Computed values

| Crystal | Symmetry | System | Theory | Defect formation energy [eV] |
|---|---|---|---|---|
| GaAl3As4 | #156 | neutral Al vacancy (V_{Al}) (site 1 of 6), 64-site supercell, all Δμ = 0 relative to the elemental phases | PET-OMat-S (machine-learned potential) | 3.59 |